DFT results

1. hydroxylated monoclinic ZrO2(-111), with 4.5 bridging OH per nm², reaction C2H5O* + H2O → EtOH + OH* at a full inhibitor layer of ethanol (bound by EtOH + OH* → C2H5O* + H2O; 4.5 per nm²), 1.33 nm² cell: r²SCAN+rVV10 H-O distance at the transition state (a bond that the reaction forms) 1.15 Å, O-Zr distance at the transition state (a bond that the reaction forms) 2.11 Å, O-H distance at the transition state (a bond that the reaction breaks) 1.27 Å, O-Zr distance at the transition state (a bond that the reaction breaks, shorter of two) 2.25 Å, O-Zr distance at the transition state (a bond that the reaction breaks, longer of two) 2.85 Å, lower bound on the transition state's imaginary frequency 369 cm-1
2. amorphous Ta2O5 with adsorbed O-Ru(EtCp)* (OH density 4.7 per nm²) from the reaction of Ru(EtCp)(NC4H4) with O-H* that releases pyrrole (C4H4NH), reaction Ru(EtCp)* + H2 → RuH(EtCp)* + H* (with that H on an atom that held the fragment), supercell area of 1.27 nm²: r²SCAN+rVV10 (remark: one patch of a glass that a learned potential made; the slab has a lower form) H-O distance at the transition state (a bond that the reaction forms) 1.01 Å, Ru-H distance at the transition state (a bond that the reaction forms) 1.66 Å, H-H distance at the transition state (a bond that the reaction breaks) 1.66 Å, lower bound on the transition state's imaginary frequency 357 cm-1
3. bare molybdenum(110), reaction C11H19O2* + H2 → Hthd + H* at a full inhibitor layer of 2,2,6,6-tetramethyl-3,5-heptanedione (enol) (bound by Hthd → C11H19O2* + ½ H2; 1.3 per nm²), supercell area of 1.54 nm²: r²SCAN+rVV10 H-O distance at the transition state (a bond that the reaction forms) 1.23 Å, H-H distance at the transition state (a bond that the reaction breaks) 2.99 Å, C-Mo distance at the transition state (a bond that the reaction breaks, shortest of 4) 2.18 Å, C-Mo distance at the transition state (a bond that the reaction breaks, longest of 4) 2.50 Å, O-Mo distance at the transition state (a bond that the reaction breaks, shortest of 5) 2.10 Å, O-Mo distance at the transition state (a bond that the reaction breaks, longest of 5) 2.83 Å
4. a-WO3 surface (4.1 OH nm⁻²) representing the native oxide of tungsten, reaction C4H10O3P* + H2 → BuPO3H2 + H* at a full inhibitor layer of butylphosphonic acid (bound by BuPO3H2 + OH* → PC4H10O3* + H2O; 1.4 per nm²), supercell area of 1.46 nm²: r²SCAN+rVV10 (remark: one patch of a glass that a learned potential made) H-O distance at the transition state (a bond that the reaction forms) 1.19 Å, H-W distance at the transition state (a bond that the reaction forms) 2.00 Å, H-H distance at the transition state (a bond that the reaction breaks) 0.99 Å, O-W distance at the transition state (a bond that the reaction breaks) 2.03 Å, lower bound on the transition state's imaginary frequency 793 cm-1, zero-point correction to the transition-state energy (relative to the separated reactants) 0.13 eV
5. Si(100)-(2×1), with one H on each dimer atom, reaction Si-H* + MoO2(acac)2 → Si-(MoO2(acac)2·H)* (MoO2(acac)2 = bis(acetylacetonato)dioxomolybdenum), 2.36 nm² cell: r²SCAN+rVV10 H-O distance at the transition state (a bond that the reaction forms) 1.14 Å, O-Si distance at the transition state (a bond that the reaction forms) 2.38 Å, Si-H distance at the transition state (a bond that the reaction breaks) 1.87 Å, lower bound on the transition state's imaginary frequency 297 cm-1